Calculated properties

monoclinic C₂₈H₁₆N₂ (C2/c), pressurized to 1.5 GPa; DD-RSH-CAM; calculated bandgap: 3.01 eV
trigonal Zr₂NbS₃Te₃ (P3m1); r²SCAN+D3(BJ); calculated bandgap: 0.00 eV